DFT results

[r²SCAN with HSE06 band edges] t-zirconium(IV) oxide, K in an interstitial position (remark: a lower state may be missing; the carriers may be the host's own; such peaks were too low in GaN): photoluminescence peak energy for radiative recombination of a valence-band hole with the defect in charge state 0 = 4.41 eV
[r²SCAN+rVV10] scandium-doped AlN, hexagonal BN-like polymorph with planarity enforced, 27.1% cation-site doping, in-plane cell vectors of the wurtzite phase's (0001) plane scaled by 0% biaxial strain, one special quasi-random Al35Sc13N48 cell (remark: not checked against measurements): energy difference from the wurtzite film, E − E_film(wurtzite) = 273.6 meV per formula unit